crystal  symmetry  theory  result
CaMgP2O7  P-1  r2SCAN meta-GGA  rms displacement of P along the a axis at 298 K 0.067 angstrom; square root of the b-axis mean-square displacement of P at 298 K 0.066 angstrom; √⟨u_c²⟩ of P at 298 K 0.072 angstrom; rms displacement of O along the a axis at 298 K 0.090 angstrom; square root of the b-axis mean-square displacement of O at 298 K 0.088 angstrom; √⟨u_c²⟩ of O at 298 K 0.096 angstrom
chalcopyrite CuGaS2  I-42d  r2SCAN meta-GGA  √⟨u_c²⟩ of Cu at 298 K 0.116 angstrom; root mean square atomic displacement (Cu, ⊥ c, 298 K) 0.115 angstrom; √⟨u_c²⟩ of Ga at 298 K 0.087 angstrom; root mean square atomic displacement (Ga, ⊥ c, 298 K) 0.089 angstrom; √⟨u_c²⟩ of S at 298 K 0.087 angstrom; root mean square atomic displacement (S, ⊥ c, 298 K) 0.086 angstrom
HoMoB4  Pbam  r2SCAN meta-GGA  rms displacement of B along the a axis at 298 K 0.059 angstrom; square root of the b-axis mean-square displacement of B at 298 K 0.058 angstrom; √⟨u_c²⟩ of B at 298 K 0.063 angstrom
Fe2BP3O12  P6_3/m  r²SCAN+U  √⟨u_c²⟩ of Fe at 298 K 0.069 angstrom; root mean square atomic displacement (Fe, ⊥ c, 298 K) 0.079 angstrom; √⟨u_c²⟩ of B at 298 K 0.089 angstrom; root mean square atomic displacement (B, ⊥ c, 298 K) 0.068 angstrom; √⟨u_c²⟩ of P at 298 K 0.077 angstrom; root mean square atomic displacement (P, ⊥ c, 298 K) 0.063 angstrom
Mn3Fe2Si3  P63/mcm  r2SCAN meta-GGA  √⟨u_c²⟩ of Mn at 298 K 0.078 angstrom; root mean square atomic displacement (Mn, ⊥ c, 298 K) 0.070 angstrom; √⟨u_c²⟩ of Fe at 298 K 0.055 angstrom; root mean square atomic displacement (Fe, ⊥ c, 298 K) 0.064 angstrom; √⟨u_c²⟩ of Si at 298 K 0.073 angstrom; root mean square atomic displacement (Si, ⊥ c, 298 K) 0.064 angstrom
trigonal Te  -  r²SCAN+rVV10  √⟨u_c²⟩ of Te at 298 K 0.112 angstrom; root mean square atomic displacement (Te, ⊥ c, 298 K) 0.128 angstrom
Ti5Ge3O  P63/mcm  r2SCAN meta-GGA  √⟨u_c²⟩ of Ti at 298 K 0.068 angstrom; root mean square atomic displacement (Ti, ⊥ c, 298 K) 0.062 angstrom; √⟨u_c²⟩ of Ge at 298 K 0.074 angstrom; root mean square atomic displacement (Ge, ⊥ c, 298 K) 0.059 angstrom; √⟨u_c²⟩ of O at 298 K 0.068 angstrom; root mean square atomic displacement (O, ⊥ c, 298 K) 0.076 angstrom
NaBaP  P-62m  r²SCAN+rVV10  √⟨u_c²⟩ of Na at 298 K 0.128 angstrom; root mean square atomic displacement (Na, ⊥ c, 298 K) 0.137 angstrom; √⟨u_c²⟩ of Ba at 298 K 0.107 angstrom; root mean square atomic displacement (Ba, ⊥ c, 298 K) 0.108 angstrom; √⟨u_c²⟩ of P at 298 K 0.099 angstrom; root mean square atomic displacement (P, ⊥ c, 298 K) 0.106 angstrom
Cs2PtH4  P4_2/mnm  r2SCAN meta-GGA  √⟨u_c²⟩ of Cs at 298 K 0.196 angstrom; root mean square atomic displacement (Cs, ⊥ c, 298 K) 0.182 angstrom; √⟨u_c²⟩ of Pt at 298 K 0.172 angstrom; root mean square atomic displacement (Pt, ⊥ c, 298 K) 0.157 angstrom; √⟨u_c²⟩ of H at 298 K 0.219 angstrom; root mean square atomic displacement (H, ⊥ c, 298 K) 0.238 angstrom
Ba2ZnGe2O7  P-42_1m  r2SCAN meta-GGA  √⟨u_c²⟩ of Ba at 298 K 0.091 angstrom; root mean square atomic displacement (Ba, ⊥ c, 298 K) 0.094 angstrom; √⟨u_c²⟩ of Zn at 298 K 0.098 angstrom; root mean square atomic displacement (Zn, ⊥ c, 298 K) 0.081 angstrom; √⟨u_c²⟩ of Ge at 298 K 0.074 angstrom; root mean square atomic displacement (Ge, ⊥ c, 298 K) 0.078 angstrom
Ca3Ga3SbSi2O14  P321  r2SCAN meta-GGA  √⟨u_c²⟩ of Si at 298 K 0.078 angstrom; root mean square atomic displacement (Si, ⊥ c, 298 K) 0.082 angstrom; √⟨u_c²⟩ of O at 298 K 0.098 angstrom; root mean square atomic displacement (O, ⊥ c, 298 K) 0.112 angstrom
BaSrMo2O8  I-4m2  r2SCAN meta-GGA  √⟨u_c²⟩ of O at 298 K 0.125 angstrom; root mean square atomic displacement (O, ⊥ c, 298 K) 0.161 angstrom
Ba2CrMoO6  I4/mmm  r²SCAN+U  √⟨u_c²⟩ of O at 298 K 0.074 angstrom; root mean square atomic displacement (O, ⊥ c, 298 K) 0.075 angstrom
SrLaAuTe3  Pnma  r²SCAN+rVV10  rms displacement of Au along the a axis at 298 K 0.155 angstrom; square root of the b-axis mean-square displacement of Au at 298 K 0.208 angstrom; √⟨u_c²⟩ of Au at 298 K 0.158 angstrom; rms displacement of Te along the a axis at 298 K 0.118 angstrom; square root of the b-axis mean-square displacement of Te at 298 K 0.114 angstrom; √⟨u_c²⟩ of Te at 298 K 0.109 angstrom
TiAsTe  Immm  r2SCAN meta-GGA  rms displacement of Ti along the a axis at 298 K 0.069 angstrom; square root of the b-axis mean-square displacement of Ti at 298 K 0.069 angstrom; √⟨u_c²⟩ of Ti at 298 K 0.065 angstrom; rms displacement of As along the a axis at 298 K 0.074 angstrom; square root of the b-axis mean-square displacement of As at 298 K 0.070 angstrom; √⟨u_c²⟩ of As at 298 K 0.078 angstrom
Y6UO12  R-3  r2SCAN meta-GGA  √⟨u_c²⟩ of Y at 298 K 0.065 angstrom; root mean square atomic displacement (Y, ⊥ c, 298 K) 0.068 angstrom; √⟨u_c²⟩ of U at 298 K 0.055 angstrom; root mean square atomic displacement (U, ⊥ c, 298 K) 0.054 angstrom; √⟨u_c²⟩ of O at 298 K 0.079 angstrom; root mean square atomic displacement (O, ⊥ c, 298 K) 0.085 angstrom
Zr2SeS3  Pmn2_1  r²SCAN+rVV10  rms displacement of Zr along the a axis at 298 K 0.080 angstrom; square root of the b-axis mean-square displacement of Zr at 298 K 0.084 angstrom; √⟨u_c²⟩ of Zr at 298 K 0.129 angstrom; rms displacement of Se along the a axis at 298 K 0.088 angstrom; square root of the b-axis mean-square displacement of Se at 298 K 0.095 angstrom; √⟨u_c²⟩ of Se at 298 K 0.093 angstrom
3R-CaGe2  R-3m  r2SCAN meta-GGA  √⟨u_c²⟩ of Ca at 298 K 0.085 angstrom; root mean square atomic displacement (Ca, ⊥ c, 298 K) 0.101 angstrom; √⟨u_c²⟩ of Ge at 298 K 0.085 angstrom; root mean square atomic displacement (Ge, ⊥ c, 298 K) 0.088 angstrom
La2N2Se  C2/c  r2SCAN meta-GGA  rms displacement of Se along the a axis at 298 K 0.079 angstrom; square root of the b-axis mean-square displacement of Se at 298 K 0.087 angstrom; √⟨u_c²⟩ of Se at 298 K 0.084 angstrom
CaZnOS  Pnma  r2SCAN meta-GGA  rms displacement of Ca along the a axis at 298 K 0.090 angstrom; square root of the b-axis mean-square displacement of Ca at 298 K 0.086 angstrom; √⟨u_c²⟩ of Ca at 298 K 0.098 angstrom; rms displacement of Zn along the a axis at 298 K 0.092 angstrom; square root of the b-axis mean-square displacement of Zn at 298 K 0.097 angstrom; √⟨u_c²⟩ of Zn at 298 K 0.091 angstrom
DyCo3B2  P6/mmm  r2SCAN meta-GGA  √⟨u_c²⟩ of Dy at 298 K 0.053 angstrom; root mean square atomic displacement (Dy, ⊥ c, 298 K) 0.070 angstrom; √⟨u_c²⟩ of Co at 298 K 0.066 angstrom; root mean square atomic displacement (Co, ⊥ c, 298 K) 0.054 angstrom; √⟨u_c²⟩ of B at 298 K 0.064 angstrom; root mean square atomic displacement (B, ⊥ c, 298 K) 0.072 angstrom
alpha-NaFeO2-type SrHfN2  R-3m  r2SCAN meta-GGA  √⟨u_c²⟩ of Sr at 298 K 0.069 angstrom; root mean square atomic displacement (Sr, ⊥ c, 298 K) 0.067 angstrom; √⟨u_c²⟩ of Hf at 298 K 0.058 angstrom; root mean square atomic displacement (Hf, ⊥ c, 298 K) 0.068 angstrom; √⟨u_c²⟩ of N at 298 K 0.066 angstrom; root mean square atomic displacement (N, ⊥ c, 298 K) 0.069 angstrom
Cs2Li2GeO4  P-1  r2SCAN meta-GGA  rms displacement of Ge along the a axis at 298 K 0.085 angstrom; square root of the b-axis mean-square displacement of Ge at 298 K 0.088 angstrom; √⟨u_c²⟩ of Ge at 298 K 0.104 angstrom; rms displacement of O along the a axis at 298 K 0.112 angstrom; square root of the b-axis mean-square displacement of O at 298 K 0.119 angstrom; √⟨u_c²⟩ of O at 298 K 0.127 angstrom
EuCuAs  P63/mmc  r2SCAN meta-GGA  √⟨u_c²⟩ of Eu at 298 K 0.087 angstrom; root mean square atomic displacement (Eu, ⊥ c, 298 K) 0.090 angstrom; √⟨u_c²⟩ of Cu at 298 K 0.111 angstrom; root mean square atomic displacement (Cu, ⊥ c, 298 K) 0.087 angstrom; √⟨u_c²⟩ of As at 298 K 0.106 angstrom; root mean square atomic displacement (As, ⊥ c, 298 K) 0.074 angstrom